| formula | case | method | remark | E$_{seg}$ relative to the most stable bulk Ir site (negative = bound) [eV] |
|---|---|---|---|---|
| grain-boundary diffusion of Sb along the Σ11 (113)[1$\bar{1}$0] symmetric tilt boundary of fcc Ir | - | r²SCAN | this method missed its lab check | -0.63 |
| N diffusion along the coincidence interface of Ir(111) with N-terminated WC-type TaN(0001) | matched at 16:13 surface cells, rotated by 13.9°, TaN strained by 2.7% and 2.7% | r²SCAN | this method missed its lab check; an idealized interface; some host atoms leave their sites in the lowest form | -1.52 |